{"compound": "N impurity at the coincidence interface of (110)-oriented Mo and (0001)-oriented Ru", "system": "one solute atom per 1.05 nm², matched at 15:16 surface cells, rotated by 24.7°, Ru strained by 3% and 0.9%", "method": "DFT (r2SCAN)", "remark": "this method missed its lab check; an idealized interface, with no sites tried inside the Ru", "change in Griffith work of interfacial separation per solute atom (Rice-Wang, negative if embrittling), solute on the ruthenium fracture surface [eV]": -1.17, "work of separation with solute minus that without, per area (solute on the Ru side of the fracture) [J m⁻²]": -0.18}
{"compound": "N at the (11-22)[1-100] symmetric tilt grain boundary in hcp Ru", "system": "one solute atom per 0.95 nm²", "method": "DFT (PBEsol)", "remark": "only its sign in r2SCAN was checked against measurements", "solute-induced change in the work of separation per solute atom in the Rice-Wang model, lowest-energy site on either fracture surface (negative = embrittling) [eV]": -2.13}
{"compound": "C54 TiSi2 with Ru substituted on Ti sites at the (131) twin boundary", "system": "one solute atom per 0.73 nm², with a the shortest axis and c the longest", "method": "DFT (r2SCAN)", "remark": "not checked against measurements", "ΔW_sep per solute atom (Rice-Wang), as-cleaved solute site, negative for embrittlement [eV]": -0.48, "change in work of separation per area, solute retained at the site exposed by cleavage [J m⁻²]": -0.11, "ΔE_seg,surf vs substitutional site in bulk TiSi2, as-cleaved solute position, negative if bound [eV]": -0.73}
{"compound": "S substituting for Ni at the coincidence interface of Pnma NiSi(010) with Ta-terminated WC-type TaN(0001)", "system": "one solute atom per 1.42 nm², matched at 5:19 surface cells, rotated by 7.4°, TaN strained by 3.5% and -3%", "method": "RPBE", "remark": "the same calculation in r2SCAN missed its lab check; an idealized interface, with no sites tried inside the TaN; the conductor would break within itself first", "change in ideal work of separation per segregant atom, Rice-Wang thermodynamic model, segregant on the NiSi fracture surface (negative if embrittling) [eV]": -2.16}
{"compound": "W substituting for Ni at the Σ3 (112)[1-10] symmetric tilt grain boundary in NiAl with the CsCl structure", "system": "one solute atom per 0.80 nm²", "method": "DFT (r2SCAN)", "remark": "not checked against measurements", "solute-induced change in the work of separation per solute atom in the Rice-Wang model, lowest-energy site on either fracture surface (negative = embrittling) [eV]": 0.10, "change in work of separation per unit area (solute at its most stable site on either fracture surface) [J m⁻²]": 0.02, "FS segregation energy of the solute from a substitutional site in bulk NiAl, minimum-energy site on either fracture surface (negative = bound) [eV]": -0.50}
{"compound": "Sb substituting for Si at the coincidence interface of B20 CoSi(001) with Ta-terminated WC-type TaN(0001)", "system": "one solute atom per 1.54 nm², matched at 8:21 surface cells, rotated by 0°, TaN strained by -0.5% and -1.5%", "method": "DFT (r2SCAN)", "remark": "this method missed its lab check; an idealized interface, with no sites tried inside the TaN; the host has moments that may be an artifact; the interface was relaxed in a higher electronic state; the conductor would break within itself first", "change in ideal work of separation per segregant atom, Rice-Wang thermodynamic model, segregant on the TaN fracture surface (negative if embrittling) [eV]": -1.88, "ΔW_sep (solute on the TaN fracture surface) [J m⁻²]": -0.20}
{"compound": "Se segregated at the Σ9 (221)[1-10] symmetric tilt grain boundary in fcc Cu", "system": "one solute atom per 0.77 nm²", "method": "RPBE", "remark": "only its sign in r2SCAN was checked against measurements", "ΔW_sep per solute atom (Rice-Wang), as-cleaved solute site, negative for embrittlement [eV]": -1.54}
{"compound": "interstitial O at the coincidence interface of tetragonal MoSi2(110) with Ru(0001)", "system": "one solute atom per 1.24 nm², matched at 7:19 surface cells, rotated by 4.2°, Ru strained by 1.6% and 1.3%", "method": "DFT (PBEsol)", "remark": "the same calculation in r2SCAN missed its lab check; an idealized interface, with no sites tried inside the Ru; the conductor would break within itself first", "change in ideal work of separation per segregant atom, Rice-Wang thermodynamic model, segregant on the MoSi2 fracture surface (negative if embrittling) [eV]": -3.02}